1. germanium(IV) chloride (GeCl4) [I-42m], under an applied pressure of 6 GPa: LDA (remark: doubtful) hole mass (harmonic mean over directions) 1.433 m_e
2. ZrPt2Se6 [C2/m], ε_biax = -2.4% in the (001) plane: TM (remark: doubtful) hole mass (harmonic mean over directions) 0.284 m_e
3. trilithium vanadate (Li3VO4) [P2/c], uniaxial strain ∥ [010]: -3%, transverse dimensions constant: PBEsol hole mass (harmonic mean over directions) 1.389 m_e, energy relative to the unstrained cell 5.492 meV/atom, uniaxial stress, positive in tension -6.584 GPa
4. Ga4AlB3P8 [Pmm2]: r2SCAN hole mass (harmonic mean over directions) 0.272 m_e
5. BaSrScNbO6 [R3]: AK13 (remark: doubtful) hole mass (harmonic mean over directions) 2.632 m_e
6. MgCd2HgSe4 [P3m1]: PBEsol+D3 hole mass (harmonic mean over directions) 0.176 m_e
7. TlAlF6 [R-3]: vdW-DF-cx hole mass (harmonic mean over directions) 3.140 m_e, shear modulus (Hill average) 29.05 GPa, Young's modulus (Hill average) 72.41 GPa, elastic constant C11 83.22 GPa, elastic constant C12 15.26 GPa
8. Si2H7NS [Cc]: rVV10 (remark: doubtful) hole mass (harmonic mean over directions) 1.853 m_e
9. HfSnPt2S8 [C2/m]: r2SCAN (remark: doubtful) hole mass (harmonic mean over directions) 0.878 m_e
10. NaHgN3O6 [R3]: rSCAN (remark: doubtful) hole mass (harmonic mean over directions) 2.136 m_e
11. AuHg2AlS4 [I-42m]: mTASK (remark: doubtful) hole mass (harmonic mean over directions) 0.667 m_e
12. barium titanium selenide (BaTiSe3) [P3m1], cell parameters taken from BaTiS3: PBEsol hole mass (harmonic mean over directions) 0.895 m_e
13. Cs2InH4F [P4/mmm]: PBEsol hole mass (harmonic mean over directions) 0.683 m_e, shear modulus (Hill average) 10.12 GPa, Young's modulus (Hill average) 25.48 GPa, elastic constant C11 30.35 GPa, elastic constant C12 1.72 GPa
14. Pb5CdSeTe5 [P3m1], ε_biax = -0.8% in the (0001) plane: r2SCAN hole mass (harmonic mean over directions) 0.197 m_e, energy relative to the unstrained cell 0.980 meV/atom, mean in-plane stress, positive in tension -0.536 GPa
15. Zn2HgSSe2 [Cmc21]: PBEsol hole mass (harmonic mean over directions) 0.199 m_e
16. Pb2CaB2Se6 [C2/m]: LDA hole mass (harmonic mean over directions) 0.738 m_e
17. C16H12N2O8PtS4 [P-1], at 8 GPa: HSE06+D3(BJ) (remark: doubtful) hole mass (harmonic mean over directions) 4.508 m_e
18. CaZnO2 [Pmmn]: PBEsol+U hole mass (harmonic mean over directions) 0.988 m_e
19. C18H4Cl4As4S4 [P-1], -1.5% axial strain in the [001] direction: rVV10 (remark: doubtful) hole mass (harmonic mean over directions) 2.436 m_e
20. C10H6Ga2F4N4 [C2/m], uniaxial strain ∥ [001]: +3%, transverse dimensions constant: HISS (remark: doubtful) hole mass (harmonic mean over directions) 2.937 m_e
21. CsNaO2 [C2/c]: LDA hole mass (harmonic mean over directions) 2.747 m_e
22. Bi2Pb2O7 [Fd-3m]: PBEsol hole mass (harmonic mean over directions) 4.314 m_e
23. C10H2I2O2S2 [P21/c], at 4.5 GPa: r²SCAN+D4 hole mass (harmonic mean over directions) 1.487 m_e
24. zinc aluminum selenide (ZnAl2Se4) [R-3m]: r²SCAN+D3(BJ) hole mass (harmonic mean over directions) 0.688 m_e